PdF4 (Fdd2) by r2SCAN => shear modulus 21.3 GPa, Young's modulus 54.2 GPa, Poisson ratio 0.27, density 4.84 g/cm³, hydrostatic bulk modulus 32.9 GPa, universal anisotropy index 1.6
Li3BrCl2 (Fdd2) by HSE06 => theoretical least direct gap 6.63 eV, theoretical band gap with spin-orbit coupling 6.55 eV
ScRh6Al5 (Cmmm) by r2SCAN => field gradient Vzz (Sc) -0.21 ×10²¹ V/m², field gradient's asymmetry (Sc) 0.28, quadrupole coupling size (Sc) 1.14 MHz, highest NQR line (Sc) 0.242 MHz
ScVGe (#129) by r2SCAN => states at the Fermi level per eV per atom of its element (Sc 3d) 0.55, states at the Fermi level per eV per atom of its element (V 3d) 0.73, states at the Fermi level per eV per atom of its element (Ge 4s) 0.004, states at the Fermi level per eV per atom of its element (Ge 4p) 0.069
Sr2GeS4 (Ama2) by r²SCAN+rVV10 => electron mass (along c) 0.49 m_e, electron mass (along a) 0.61 m_e, electron mass (along b) 0.79 m_e
BiNi2InO6 (R3) by r²SCAN+U => hole mass (in the ab plane) 5.7 m_e, hole mass (along c) 3.9 m_e
Na2UTe3 (#12) by HSE06 => theoretical gap of one spin 2.73 eV
Co2MoAl (#123) by r2SCAN => field gradient Vzz (Co) 0.89 ×10²¹ V/m², field gradient's asymmetry (Co) 0.00, quadrupole coupling size (Co) 9.05 MHz, highest NQR line (Co) 1.94 MHz, field gradient Vzz (Mo) 2.79 ×10²¹ V/m², field gradient's asymmetry (Mo) 0.00